First-principles data

optB88-vdW//rev-vdW-DF2 gives the reaction Ir(EtCp)(cod)* + H* → Ir(cod)* + EtCpH* on Ir(211) precovered with 5.5 H per nm² (1.82 nm² cell, EtCpH: 1-ethylcyclopentadiene, cod: 1,5-cyclooctadiene) (remark: the same calculation in rev-vdW-DF2 missed its lab check on clean surfaces' barriers; the barrier may be far too high, as the path may not begin at the reactant's lowest pose; the clean surface's value is doubtful; the barrier may be too low, as DFT didn't follow the whole path; the clean surface was searched harder than the layer; only an estimate, as no saddle converged; the clean surface's cell may differ in width) a transition-state energy relative to that on the clean surface, both referenced to the gas phase of 2.58 eV.